Computed values

We ran hybrid DFT (HSE06) on F₆LiPdRb (112̄0) [P312, no. 149] (5.2 Å thick film) and found that its theoretical band gap is 2.2 eV.

We ran HSE12 on Cd₃S₄Se₂Zn₃ (100) [C2, no. 5] (6.0 Å thick film) and found that its theoretical band gap is 3.3 eV.

We ran DFT (PBEsol) on GaNiPtRh (110) [F4̄3m, no. 216] (4.2 Å thick film) and found that its theoretical band gap is 0.0 eV.

We ran DFT (r2SCAN) on a (100)-oriented slab of NiScSn (ca. 10 Å thick, outermost tin exchanged for silicon) and found that its theoretical band gap is 0.0 eV.

When the (010) surface of YC [C2/m] (8.7 Å film) is calculated with hybrid DFT (HSE06), the theoretical band gap is 0.0 eV.

When ordered Zr₂.₅Ti₀.₅Si₂ [P4/m, no. 83] is calculated with DFT (r2SCAN), the theoretical band gap is 0.0 eV.

When Au₃BiMg₂ (101) [P4/mmm, no. 123] (6.3 Å thick film) is calculated with hybrid DFT (HSE06), the theoretical band gap is 0.0 eV.

When ordered Zn₀.₅Cd₀.₂₅Hg₀.₂₅Se [I4̄2m, no. 121] is calculated with PBEsol+D3, the theoretical band gap is 0.4 eV.

When NbO₄V [Pbcn, no. 60] is calculated with hybrid DFT (HSE06) (remark: doubtful), the theoretical band gap is 1.5 eV.

When CoPtNi2SiGe [Imm2] is calculated with hybrid DFT (HSE06), the theoretical band gap is 0.0 eV.

When Ni₂Pd₃ (110) [C2/c, no. 15] (8.2 Å thick film) is calculated with hybrid DFT (HSE06), the theoretical band gap is 0.0 eV.

When ordered LaTe₀.₇₅S₀.₂₅ [R3̄m, no. 166] is calculated with hybrid DFT (HSE06), the theoretical band gap is 0.0 eV.